{"formula": "Zr₆SnN", "sg": "R-3, #148", "xc": "r²SCAN", "remark": "metallic, and in good metals electrons carry most of the heat", "K/G": 2.08, "longitudinal sound velocity [km/s]": 5.31, "shear wave velocity [km/s]": 2.87, "vm [km/s]": 3.21, "Debye temp. [K]": 348, "κ_min [W m⁻¹ K⁻¹]": 0.82}